MgSi23 (space group Pm-3n) (temperature: 1200) was studied in PET-MAD corrected by r²SCAN, by classical dynamics, where its mean linear thermal expansion from 300 K to 1200 K in dynamics under a potential corrected by DFT equals 5.6 10⁻⁶/K.